Computed values

triclinic C12H12AgN5O5S (space group P-1) | r²SCAN+rVV10 | calculated VBM–CBM gap: 1.59 eV
tetragonal Ca1 Rh2 Sc1 (space group P4/mmm) | r²SCAN | interband ε_2 at 3 eV: 6.2 | interband ε_2 at 5 eV: 11
rhombohedral Ba4 Hf1 Mn3 O12 (space group R-3m) | r²SCAN+U | magnitude of the Mn spin magnetic moment with spin-orbit coupling: 2.56 μ_B
tetragonal Ga3 Pd4 Si1 Sr2 (space group P-4m2) | r²SCAN | ΔE_f: -0.73 eV atom⁻¹
tetragonal Ga1 Mn1 Ti2 (space group P4/mmm) | r²SCAN | compression modulus: 161 GPa
monoclinic As1 Ge1 Mo1 (space group C2/m) | r²SCAN | partial DOS of Mo 4d states at E_F per eV and Mo atom: 0.25 | partial DOS of Ge 4s states at E_F per eV and Ge atom: 0.007 | partial DOS of Ge 4p states at E_F per eV and Ge atom: 0.038 | partial DOS of As 4s states at E_F per eV and As atom: 0.006 | partial DOS of As 4p states at E_F per eV and As atom: 0.023
Nb2ZnIn (space group I4/mmm) | r²SCAN | electric field gradient V_zz at Nb: 5.43 ×10²¹ V/m² | EFG asymmetry parameter η at the Nb site: 0.00 | magnitude of the Nb quadrupole coupling constant: 42.0 MHz | highest-frequency Nb NQR line: 7.00 MHz | electric field gradient V_zz at Zn: -6.27 ×10²¹ V/m² | EFG asymmetry parameter η at the Zn site: 0.00
monoclinic C10H10N2O2S (space group Cc) | r²SCAN+rVV10 | elastic constant C44: 3.9 GPa | elastic constant C55: 5.8 GPa | elastic constant C66: 4.4 GPa | elastic constant C15: 0.5 GPa | elastic constant C25: 0.3 GPa | elastic constant C35: -0.4 GPa
Y3PtGa3Ge2 (space group P-62m) | r²SCAN | mean Bader charge on yttrium atoms: 1.62 e | mean Bader charge on platinum atoms: -1.68 e | mean Bader charge on gallium atoms: -0.04 e | mean Bader charge on germanium atoms: -1.53 e
RbBiCrCl6 (space group C2) | r²SCAN+U+rVV10 | opposite-spin valence band edge below the VBM: 1.90 eV | conduction band edge splitting ΔE_c between spin channels: 0.95 eV
Mg2FeV3O11 (space group P-1) | r²SCAN+U | electric field gradient V_zz at Fe: 5.10 ×10²¹ V/m² | EFG asymmetry parameter η at the Fe site: 0.55
Sr4Cu3Mn2O4S4 (space group Ibam) | r²SCAN | magnitude of the Mn quadrupole coupling constant: 69.3 MHz | highest-frequency Mn NQR line: 20.7 MHz | electric field gradient V_zz at S: -4.94 ×10²¹ V/m² | EFG asymmetry parameter η at the S site: 0.37 | magnitude of the S quadrupole coupling constant: 8.29 MHz | highest-frequency S NQR line: 4.24 MHz